According to transition-state theory on r2SCAN+rVV10, (tert-butylimido)tris(dimethylamido)tantalum adsorbed on a full inhibitor layer of butanethiol (bound by BuSH → C4H9S* + ½ H2; 5.9 per nm²) on clean Mo(110) surface (A = 1.54 nm², P = 10 Pa) (remark: not checked against measurements; with estimated vibrations) has a log10 of the fractional coverage of physisorbed or chemisorbed intact molecules in equilibrium with the gas at 250 °C, not counting reactions of -10.5. According to transition-state theory on optB88-vdW//r2SCAN+rVV10, the reaction C4H3S* + H2 → thiophene + H* at a full inhibitor layer of thiophene (bound by thiophene → C4H3S* + ½ H2; 4.7 per nm²) on clean Cu(111) surface (A = 1.48 nm², P = 10 Pa) (remark: r2SCAN+rVV10 missed its lab check on layers' densities and losses) has an E_a(from adsorbed state, 250 °C) in the Arrhenius rate law of 1.15 eV, a log10 of the surface reaction rate constant relative to the adsorbed state, k in s⁻¹, T = 250 °C of -1.3, a decadic logarithm of the reverse reaction rate constant, k in s⁻¹, at 250 °C of -4.8, an Arrhenius activation energy for product desorption into the gas phase at 250 °C of 0.66 eV, a log10(k_des/s⁻¹) of the gaseous product at 250 °C of 9.3 and a log10 of the reactive uptake coefficient at 250 °C of -13.7. According to transition-state theory on rev-vdW-DF2//r2SCAN+rVV10, the reaction [C4H7O]* + Hf(NMe2)4 → NMe2* + [C4H7O]Hf(NMe2)3* (Hf(NMe2)4 = tetrakis(dimethylamido)hafnium) at a full inhibitor layer of butanal (bound by butanal → C4H7O* + H*; 3.8 per nm²) on clean (001) surface of C54-type TiSi2 (A = 1.57 nm², P = 10 Pa) (remark: not checked against measurements; from a constrained structure, not a true saddle; the slab has a lower form; with estimated vibrations) has a log10 of the surface reaction rate constant relative to the adsorbed state, k in s⁻¹, T = 250 °C of -7.7. At the r2SCAN+rVV10 level, the reaction Mo(cht)(CO)3 → C10H7MoO3* + H* (by C-H scission, on the surface's metal atoms; Mo(cht)(CO)3 = tricarbonyl(cycloheptatriene)molybdenum) at a full inhibitor layer of pyridine (bound by pyridine → C5H4N* + ½ H2; 4.5 per nm²), less one molecule per cell, on clean TiN(100) surface (lateral cell area: 1.78 nm²) (remark: not checked against measurements) shows a saddle-point energy relative to the isolated reactants of 1.73 eV and a ΔE_TS = E_TS(with inhibitor) − E_TS(without inhibitor), best site on each surface of 2.45 eV.